First-principles data

We ran transition-state theory on optB88-vdW//r²SCAN+rVV10 on the reaction MoCl4* + H2 → MoHCl3* + HCl on methylated a-SiO2 (SiOCH model, 2.8 Si-CH3/nm², 1.4 OH/nm²) after the reaction O-H* + MoCl5 → O-MoCl4* + HCl (supercell area 1.45 nm², p_gas = 10 Pa) (remark: not checked against measurements; from a constrained structure, not a true saddle; one patch of a glass that a learned potential made; the reference surface relaxed to a lower form; the slab may have a lower form; with estimated vibrations) and found that its Arrhenius activation energy of the reaction from the adsorbed state (250 °C) is 0.81 eV, its log10 of the rate constant of the reaction from the adsorbed state in s⁻¹ (250 °C) is 3.0 and its log10 of the reaction probability per collision (250 °C) is -9.5.
We ran transition-state theory on r²SCAN+rVV10 on the reaction O-H* + Hf(NMe2)4 → O-Hf(NMe2)3* + HNMe2 (Hf(NMe2)4 = tetrakis(dimethylamido)hafnium) at a full inhibitor layer of (dimethylamino)trimethylsilane (bound by SiMe3(NMe2) + H* → SiC3H9* + C2H7N; 2.0 per nm²), less one molecule per cell, on β-phase Si3N4(0001) covered by 6.0 OH and 6.0 NH per nm² (supercell area 1.50 nm², p_gas = 10 Pa) (remark: not checked against measurements; from a constrained structure, not a true saddle; the slab has a lower form; with estimated vibrations) and found that its Arrhenius activation energy of the reaction from the adsorbed state (250 °C) is 0.17 eV, its log10 of the prefactor of the reaction from the adsorbed state in s⁻¹ (250 °C) is 13.1, its log10 of the rate constant of the reaction from the adsorbed state in s⁻¹ (250 °C) is 11.5, its log10 of the reverse rate constant in s⁻¹ (250 °C) is 4.3 and its log10 of the reaction probability per collision (250 °C) is 0.0.